First-principles data

Si(100)-(2×1), with one Cl on each dimer atom, recoil ejection of Cl from the surface, kick 50° from the outward normal at a random open azimuth to the Cl atom, which has 1 Cl-Si bond to the surface and is outermost, 1.18 nm² cell at 0 K, one trajectory after a recoil of 5.899 eV by r2SCAN molecular dynamics -> rise of the Cl (at 193.04 fs) 3.52 Å